Simulation summary

gaseous Ni(acac)(CH3), acac: acetylacetonate by r²SCAN-D4//ωB97X-D3(BJ) (remark: the singlet is spin-contaminated, so the true gap may be twice this) => S–T gap (E_singlet − E_triplet) 22.9 kJ mol⁻¹
clean NiSi(010) surface (indexed in Pnma with b as the shortest axis), C atom (bonded to H and 2 C; one of 4 alike) of intact adsorbed benzotriazole, adsorption density 0.89 nm⁻² by RPBE ΔSCF on r²SCAN+rVV10 geometries (remark: not checked against measurements; the thin slab distorts; the surface is metastable, as it has a lower form) => core-level C 1s binding-energy shift (relative to C bonded to H and 2 C in gaseous benzotriazole, a mean over 4 such atoms, after adding the adsorbate-free surface's work function) -1.47 eV
perovskite BaTiO3 with 1 Zn for Ti and 2 Nb for Ti in 8 formula units, lowest arrangement found, stress-free, space group Cm, pseudocubic axes a ≤ b ≤ c by PBEsol on r²SCAN+rVV10 geometries (remark: not checked against measurements) => site-averaged aa component of the Ba Born effective charge tensor 2.79 e, site-averaged b-axis Born effective charge of barium 2.82 e, mean barium Born dynamical charge along c 2.82 e, site-averaged aa component of the Zn Born effective charge tensor 3.08 e, site-averaged b-axis Born effective charge of zinc 3.04 e, mean zinc Born dynamical charge along c 3.04 e
intermediate formed during Mo–O scission of MoO2(OH)-OMoO2OH (MoO3 model cluster) by HF2⁻ in water, no further explicit waters, etchant at 1 mol/L, a path on which the metal first binds the new group; at this point: with the bond whole and a new group other than water on the metal by ωB97M-V/SMD//B3LYP-D4 => Wiberg bond index of the Mo–O bond to the leaving group 0.83, IAO atomic charge at the Mo centre 1.97 e, IAO charge on the leaving O -0.82 e, Wiberg bond order (WBO) of the new molybdenum–fluorine bond 0.60
amorphous Ga2O3, Ga atom (neighbours O at 1.85, 1.85, 1.87 and 1.88 Å; nearest metal Ga at 2.85 Å; 2.23 Å from the defect) at an O vacancy (charge +2; the missing O was bonded to 3 Ga; nearest metals Ga at 2.2 Å, Ga at 2.5 Å, Ga at 2.5 Å, Ga at 3.0 Å and Ga at 3.6 Å) by r²SCAN (remark: not checked against measurements; a learned potential made the glass; without the cell's charged background, about 0.2 eV higher per unit of positive charge; with the core hole its sign may differ) => Ga 1s BE shift (initial state only) vs. mean Ga BE of the defect-free film 0.66 eV, initial-state Ga 1s core-level shift (CLS) from the same atom's binding energy in the pristine structure 0.58 eV
elementary step Al(CH3)2Cl* → Al(CH3)Cl* + CH3* on the Al/Sc termination of Al3Sc(111) in the presence of 10.3 preadsorbed Sc atoms/nm², surface cell area 1.16 nm² by harmonic transition-state theory on r²SCAN+rVV10//rev-vdW-DF2 (remark: the same calculation in rev-vdW-DF2 missed its lab check on clean surfaces' barriers; the surface itself rearranges; may include the slab's own magnetism; the program warned about an electronic state; an adsorbed state may be short-lived; it may split as it lands; the barrier may be too high, as the path starts above the reactants' lowest state; may be too fast, as any rise to the separated fragments isn't counted) => log10 kf(200 °C) in s⁻¹ 5.6, log10 kf(300 °C) in s⁻¹ 7.0, log10 kf(400 °C) in s⁻¹ 7.9
InP (F-43m) at a substitutional Sn doping level of 6.1×10²⁰ cm⁻³ (P-site dopant fraction x = 3.12%), periodic doping, neutral charge state, lattice vectors held at pristine r2SCAN+rVV10 values, SOC off by LAK on r²SCAN geometries (remark: not checked against measurements; its carriers are neither clearly free nor bound; the valence band edge is ill-defined) => mean energy of the majority-spin Sn p level in the valence band (above the valence band edge) -0.05 eV, bottom of the majority-spin Sn p level in the valence band (above the valence band edge) -0.25 eV, top of the majority-spin Sn p level in the valence band (above the valence band edge) 0.13 eV, filling of the majority-spin Sn p level in the valence band 100 %, share on Sn of the majority-spin Sn p level in the valence band 27 %
trimolybdenum silicide (Mo3Si) (Pm-3n), V_Si–Cl complex, Cl at a site neighboring 12 Mo by r²SCAN (remark: rough, from a coarse k-mesh) => relaxation volume ΔV_rel 4.5 Å3
diffusion of the pair of substitutional Ag and a vacancy on Al sites along the Σ3 (112)[1-10] symmetric tilt grain boundary in CsCl-type IrAl by r²SCAN (remark: not checked against measurements) => energy barrier to migration along [1-10] 2.51 eV
a-In–Ga–Zn–O with cation ratio In:Ga:Zn = 1:1:2, Ga atom (bonded to 4 O; 3.48 Å from the defect) at interstitial H (charge -1; as H on metal; nearest metals Zn at 1.6 Å, Ga at 1.7 Å, Ga at 3.5 Å, In at 3.5 Å and In at 3.6 Å) by LAK on r²SCAN geometries (remark: such values missed their lab check; a learned potential made the glass; usually not the lowest form at this charge) => ⁷¹Ga QCC (C_Q) 19.9 MHz
monoclinic hafnia (P21/c), nearest-neighbor Sn_Hf–Zr_Hf pair, charge -1, spin 1/2, about C1 symmetry, nucleus: Zr with 7 O at 2.02 to 2.27 Å, part of the defect, 3.87 Å from the atom with the most spin by PBEsol on HSE06 geometries (remark: this charge is never the stable one) => ⁹¹Zr quadrupole coupling constant CQ -26.4 MHz, spin density integrated over the atom's Voronoi cell 0.022 electrons
CHF3 at bare θ-TaN(0001) with Ta termination, molecular adsorbate, areal density 1.12 nm⁻² by r²SCAN+rVV10 (remark: the surface is metastable, as it has a lower form) => shortest bond length between an F atom of the adsorbate and an Ta atom of the surface 2.48 Å, largest Δr(C–F) upon adsorption 0.050 Å, largest Δr(C–H) upon adsorption 0.001 Å
inward diffusion of H at the Pt(111) surface, 2.1 H atoms/nm², from its most stable site up to 2.15 Å deep to that 2.15 to 4.3 Å deep by BEEF-vdW on rescaled rev-vdW-DF2 geometries (remark: not checked against measurements; not the effective barrier, as the route passes a lower minimum that would trap the atom) => ETS − EIS without zero-point energy 0.30 eV
cubic scandia (Ia-3), nearest-neighbor Al_Sc–Va_Sc pair, charge 0, C1 symmetry, local vibrational mode: the highest of 2 found about its light atoms, mainly a stretch of O-O by r²SCAN (remark: its lab check passed, but had no case like this) => harmonic vibrational wavenumber 1151 1/cm, harmonic vibrational frequency with ¹⁸O substituted for ¹⁶O at the defect O atom 1118 1/cm, harmonic vibrational frequency with one ¹⁶O atom 1.33 Å from the defect's O replaced by ¹⁸O 1119 1/cm
baddeleyite (zirconium dioxide), Cr_Zr center, charge -1, spin 3/2, about C1 symmetry, nucleus: O with 1 Cr at 1.94 Å and 2 Zr at 2.05 to 2.07 Å, 1.94 Å from the atom with the most spin by HSE06 => local p-channel spin population (PAW-sphere projection) -0.011 electrons
N on O's site near the interface of amorphous SiO2 on amorphous InGaZnO4, 6.5 Å into the amorphous InGaZnO4 from interface 1, at a site bonded to 1 Ga + 1 In + 1 Zn by TASK (remark: one site in one model; includes a wider rearrangement of the stack; not converged with the cell's size; an unsure charge correction; the same calculation in HSE06 missed its lab check) => +4/-1 CTL referenced to the VBM of amorphous InGaZnO4 1.26 eV
a Si dangling bond (backed by three Si) with added Cl near the interface of Al2O3 on Si(001), 0.6 Å into the Si from interface 2, the lower (001) face of Si against Al2O3 by HSE06 (remark: one site in one model; shallow levels aren't counted; a lower structure may be missing) => charge state stable for all Fermi levels in the Si band gap 0.00 e
a-HfO2-coated a-In2O3, O atom (bonded to 2 Hf at 2.06 to 2.13 Å and 1 La at 2.24 Å; bonded to the added La; 2.8 Å into the amorphous HfO2 from the interface) at an O vacancy with 2 La in place of 2 Hf beside it (charge 0; 1.6 Å into the amorphous HfO2 from the interface) in a stack by PBEsol ΔSCF on HSE06 geometries (remark: atoms' shifts narrowly missed their lab check; one small model of the interface; includes a wider rearrangement of the stack; includes this model's interface dipole) => O 1s core-level shift with respect to the mean binding energy in the interior of a-In2O3 without the defect -0.45 eV, initial-state O 1s CLS vs. the mean line of the defect-free a-In2O3 interior -0.72 eV, final-state contribution to the O 1s core-level shift relative to the mean line inside defect-free amorphous In2O3 0.27 eV
cubic boron nitride, Ni_B center, charge 0, spin 3/2, about Td symmetry, nucleus: B with 4 N at 1.56 Å, 3.61 Å from the atom with the most spin, mean of 6 alike by r²SCAN on HSE06 geometries (remark: in a test radical the isotropic part was over 25% off the all-electron value) => ¹¹B Fermi contact term A_iso -0.21 MHz, ¹¹B anisotropic hyperfine constant b (A∥ = a + 2b) 0.46 MHz
dimolybdenum carbide (Mo2C) (Pbcn), Hf diffusion by exchange with a vacancy, replacing molybdenum, paired with a molybdenum vacancy, with a < c < b by optB86b-vdW on r²SCAN geometries (remark: not checked against measurements; activation energies built on it missed their lab check) => migration barrier within the (010) plane 2.62 eV, upper limit on the migration energy for diffusion in all three dimensions 2.64 eV, maximum saddle-point energy of the dopant-moving jumps, with the lowest dopant–vacancy pair as zero 1.82 eV
interstitial Ga in amorphous Ta50Si20N30, atom relaxed after insertion at the largest voids, unweighted mean over sites by PBEsol on r²SCAN geometries (remark: the same calculation in r2SCAN missed its lab check; a learned potential made the glass; single hops understate the barrier to diffusion) => energy barrier of the most facile single hop 1.29 eV, solution energy at the transition state of the lowest-barrier hop (bulk Ga reference) 2.01 eV
F on N's site with added H near the interface of Si3N4 on the polar faces of GaN, at a depth of 3.2 Å in GaN, measured from interface 1 between its Ga face (0001) and Si3N4 by HISS (remark: one site in one model; not checked against measurements) => passivation energy ΔE_pass w.r.t. molecular H2 at EF − E_VBM = Eg/2 in GaN (< 0 if exothermic) 0.61 eV
interstitial W in amorphous Zr2Al2O7, energetically preferred site of each cell, arithmetic mean over cells by PBEsol on r²SCAN geometries (remark: not checked against measurements; a learned potential made the glass; an electronic state is unsure) => (+1/0) thermodynamic transition level above the valence band edge 2.78 eV
rutile stannic oxide (P42/mnm), Os_Sn center, ground-state configuration in each charge state by r²SCAN (remark: not checked against measurements) => relaxation volume in charge state +1 with the Fermi level at the valence band maximum -4.4 Å3, relaxation volume for q = +1, EF at the CBM 4.2 Å3